- MgAtBr in C2/m, #12: r2SCAN+rVV10 formation energy -1.32 eV/atom
- SrZnSn in P63/mmc: DFT-r2SCAN formation energy -0.60 eV/atom
- PdAg₂Au in F4̄3m, #216: DFT-r2SCAN formation energy -0.08 eV/atom
- InCrO4Cl in C2/m: DFT-r2SCAN formation energy -1.71 eV/atom
- LiRaP in Pnma, #62: r2SCAN+rVV10 formation energy -0.99 eV/atom
- Sn₃BrF₅ in P2₁/c, #14: DFT-r2SCAN formation energy -2.15 eV/atom
- AcFeN3 in C2/m: DFT-r2SCAN formation energy -0.59 eV/atom
- U₃Fe₂C₅ in I4/mmm, #139: DFT-r2SCAN formation energy -0.16 eV/atom